{"compound": "Ag₃BrI₂(010) surface", "space_group": "Imm2", "system": "13.5 Å thick film", "method": "DFT-HSE06", "calculated band gap [eV]": 2.66}
{"compound": "Sr4CaO5", "space_group": "I4/m", "method": "N12-SX", "calculated band gap [eV]": 4.94}
{"compound": "LaRhPdSbAs", "system": "(100) film, about 9 Å thick (on the ordered crystal's own axes), with Ir for the outermost Rh", "method": "DFT (LDA)", "calculated band gap [eV]": 0.00}
{"compound": "Hf₂NbC₃(001) surface", "space_group": "I4/mmm", "system": "20.4 Å thick film", "method": "DFT-r2SCAN", "calculated band gap [eV]": 0.00}